We ran r²SCAN+rVV10 on VH2 (111)/SnWO4 (100) and found that its shortest nearest-neighbour distance across the interface is 2.00 angstrom and its interfacial dipole is -0.41 eV.

When P4/mmm FeNi(001) on P43212 ZnP2(001) is calculated with r²SCAN+rVV10, the shortest nearest-neighbour distance across the interface is 2.19 angstrom and the interfacial dipole is 0.41 eV.

When ScAl3 (111)/SiO2 (101) (P41212) is calculated with r²SCAN+rVV10, the shortest nearest-neighbour distance across the interface is 1.91 angstrom and the interfacial dipole is -1.98 eV.

We ran r²SCAN+rVV10 on Ir (100)/CdP2 (100) and found that its shortest nearest-neighbour distance across the interface is 2.36 angstrom and its interfacial dipole is 1.73 eV.